LDA on r²SCAN+rVV10 geometries run on 5-cation-layer unsupported (011) slab of polar Pmn2_1 HfO2, (hkl) referred to 3.4 × 5.1 × 3.8 Å, 1 HF adsorbed on either face per 43 Å² cell, faces denoted by the polarization sense as cut (remark: not checked against measurements) finished: bulk energy of the parent phase with respect to monoclinic P21/c bulk = 101.0 meV per cation